First-principles data

GaHfN2 [P2/m, No. 10] by r2SCAN meta-GGA → net spin moment 0.00 μB per atom
BaGa2GeTe5 [P-1, No. 2] by r²SCAN+rVV10 → net spin moment 0.00 μB per atom
La5Al12 [C2/m] by r2SCAN meta-GGA → net spin moment 0.00 μB per atom
Sc2VTe5 [R-3m, No. 166] by r²SCAN+rVV10 (remark: the magnetic order is undecided) → net spin moment 0.16 μB per atom
Zr3TiMnRuO [F-43m, No. 216] by r2SCAN meta-GGA → net spin moment 0.00 μB per atom
Na2HfS3 [Fddd, No. 70] by HSE06 hybrid DFT → net spin moment 0.00 μB per atom
Zr3Ti2Mn3 [R3m, No. 160] by r2SCAN meta-GGA → net spin moment 0.22 μB per atom
NiPd2O3 [Pnma, No. 62] by r²SCAN+U → net spin moment 0.00 μB per atom
La2PtGe [P21/m, No. 11] by r2SCAN meta-GGA → net spin moment 0.00 μB per atom
Ti3Os2O10 [P42/mnm, No. 136] by r²SCAN+U → net spin moment 0.00 μB per atom
PtGaAl [Cmce, No. 64] by r2SCAN meta-GGA → net spin moment 0.00 μB per atom
Rb2K2ZrPo4 [P23, No. 195] by r2SCAN meta-GGA → net spin moment 0.00 μB per atom
RbPaS3 [R-3] by HSEsol → net spin moment 0.00 μB per atom
WP [I41md] by r2SCAN meta-GGA → net spin moment 0.00 μB per atom
Cd6BeNiCr16S32 [Cm] by r2SCAN meta-GGA → net spin moment 0.82 μB per atom
NiIrCl5 [Fddd, No. 70] by r²SCAN+U+rVV10 (remark: the magnetic order is undecided) → net spin moment 0.29 μB per atom